DFT results

compound  symmetry  system  theory  remark  result
α-quartz SiO2  P3221  Cr on Si's site, charge 0, spin 1, about C2 symmetry, nucleus: Cr with 4 O at 1.74 Å, part of the defect and with the most spin  PBEsol on HSE06 geometries  -  site spin magnetisation (Voronoi-cell integration) 1.719 electrons
β-Si3N4  -  C atom occupying a N lattice site, charge 0, spin 1/2, on the N site with 3 Si at a mean 1.73 Å, about C3h symmetry, nucleus: Si with 3 N at 1.73 to 1.74 Å and 1 C at 1.81 Å, 1.81 Å from the atom with the most spin, mean of 3 alike  r²SCAN on HSE06 geometries  -  site spin magnetisation (Voronoi-cell integration) 0.015 electrons
4H-SiC  -  pair made of a F atom occupying a C lattice site and an interstitial F atom, 4H polytype, charge +1, spin 1/2, on the quasi-cubic site of C, about C1 symmetry, nucleus: Si with 1 F at 1.80 Å and 3 C at 1.83 to 1.85 Å, 3.63 Å from the atom with the most spin  DD-PBE0 on HSE06 geometries  probably depends on the cell's size  site spin magnetisation (Voronoi-cell integration) 0.123 electrons
Si  -  substitutional Co dopant, charge 0, spin 1/2, about C3v symmetry, nucleus: Si with 1 Co at 2.31 Å and 3 Si at 2.35 Å, 2.31 Å from the atom with the most spin  PBEsol on HSE06 geometries  not fully relaxed; another electronic state than HSE06's; may be spin-contaminated  site spin magnetisation (Voronoi-cell integration) 0.134 electrons
A-La2O3  -  O self-interstitial, charge -1, spin 1/2, about C2h symmetry, nucleus: La with 8 O at 2.39 to 2.83 Å, 2.69 Å from the atom with the most spin, mean of 2 alike  PBEsol on HSE06 geometries  this charge is never the stable one  site spin magnetisation (Voronoi-cell integration) -0.002 electrons
rutile SnO2  -  Mg atom occupying a Sn lattice site, charge +1, spin 3/2, about Cs symmetry, nucleus: Sn with 6 O at 2.06 to 2.10 Å, 4.26 Å from the atom with the most spin, mean of 2 alike  HSE06  a lower, rearranged state exists; the ground state is unsure  site spin magnetisation (Voronoi-cell integration) 0.000 electrons; atomic d spin population ρd (PAW sphere) 0.001 electrons
zinc-blende GaAs  F-43m  vacancy of As next to a vacancy of Ga, charge +1, spin 1/2, about Cs symmetry, nucleus: Ga with 4 As at 2.44 to 2.48 Å, 2.45 Å from the atom with the most spin, mean of 2 alike  PBEsol on HSE06 geometries  sensitive to the k-mesh  site spin magnetisation (Voronoi-cell integration) 0.021 electrons
zircon-type HfSiO4  -  B atom occupying a Si lattice site, charge 0, spin 1/2, about Cs symmetry, nucleus: Si with 4 O at 1.62 to 1.63 Å, 3.2 Å from the atom with the most spin  r²SCAN on HSE06 geometries  -  site spin magnetisation (Voronoi-cell integration) -0.001 electrons